TaSbO5 (Pm), neutral H interstitial, 28-atom cell, from the pure elements
functional: DFT-LDA
defect formation enthalpy ΔH_f: 2.24 eV

KCuO (I4/mmm), neutral Cu interstitial, 36-atom cell, from the pure elements
functional: PBE+rVV10L
remark: doubtful: it includes the strain energy of another functional's geometry
defect formation enthalpy ΔH_f: 2.07 eV

CuAu-ordered AgInSe2 (P-4m2), neutral F interstitial, 32-atom cell, from the pure elements
functional: GGA-PBEsol
defect formation enthalpy ΔH_f: -1.19 eV

BaCaTi2O6 (Amm2), neutral Ti vacancy, 30-atom cell, from the pure elements
functional: SCAN
remark: doubtful: it includes the strain energy of another functional's geometry
defect formation enthalpy ΔH_f: 12.80 eV

Ba₅Ge₃ (P4/ncc), neutral missing germanium atom (V(Ge)) (next to 1 Ge), in the barium-rich limit, using a cell of 32 atoms
functional: rev-vdW-DF2
remark: doubtful: it includes the strain energy of another functional's geometry
defect formation enthalpy ΔH_f: 0.24 eV

rock-salt sodium fluoride (Fm-3m), neutral hydrogen interstitial (Hᵢ), in the fluorine-rich limit, using a cell of 32 atoms
functional: PW91
defect formation enthalpy ΔH_f: 2.85 eV

ordered Ta₀.₅Nb₀.₅C (P-6m2), neutral missing niobium atom (V(Nb)), 32-site supercell, all Δμ = 0 relative to the elemental phases
functional: PET-OMat-S (machine-learned potential)
defect formation enthalpy ΔH_f: 3.92 eV

MgZn2S3 (R3m), neutral S vacancy (next to 1 Mg and 3 Zn), 24-atom cell, from the pure elements
functional: GGA-PBEsol
defect formation enthalpy ΔH_f: 3.91 eV

TaNbSe2Te2 (P-6m2), neutral Te vacancy, 24-atom cell, from the pure elements
functional: PBE+D3(BJ)
defect formation enthalpy ΔH_f: 2.17 eV

Fe₃Sn (Fm-3m), neutral missing tin atom (V(Sn)), in the tin-rich limit, using a cell of 32 atoms
functional: GGA-PBEsol
defect formation enthalpy ΔH_f: 0.70 eV

InAlSb2 (P3m1), neutral In vacancy, 36-atom cell, from the pure elements
functional: PET-OMat-S (machine-learned potential)
defect formation enthalpy ΔH_f: 2.05 eV

VCrP2Se8 (P1), neutral Cr-on-P antisite, 36-atom cell, from the pure elements
functional: rVV10
remark: doubtful: it relaxed to a cell whose proportions differ from the given one's by over 8%
defect formation enthalpy ΔH_f: -0.65 eV

InGa₃Al₂N₆ (Cm), neutral missing aluminum atom (V(Al)) (site 2 of 2), 36-site supercell, all Δμ = 0 relative to the elemental phases
functional: MACE-MPA-0+D3(BJ) (machine-learned potential)
defect formation enthalpy ΔH_f: 8.66 eV

Y₃TlP₄ (Pm-3m), neutral missing yttrium atom (V(Y)), 32-site supercell, all Δμ = 0 relative to the elemental phases
functional: GGA-PBEsol
defect formation enthalpy ΔH_f: 5.28 eV

Bi₂SbTe₃ (P3m1), neutral tellurium-on-antimony antisite defect (Te(Sb)) (3-fold site), 36-site supercell, all Δμ = 0 relative to the elemental phases
functional: PET-OMat-S+D3(BJ) (machine-learned potential)
defect formation enthalpy ΔH_f: -0.22 eV

ordered InSe₀.₅S₀.₅ (P-6m2), neutral sulfur-on-indium antisite defect (S(In)) (next to 1 In and 3 S), in-plane strain: +0.8% biaxial, plane: (0001), cell size: 32 atoms, μ_i = μ_i(pure element)
functional: MACE-MPA-0+D3(BJ) (machine-learned potential)
defect formation enthalpy ΔH_f: 2.38 eV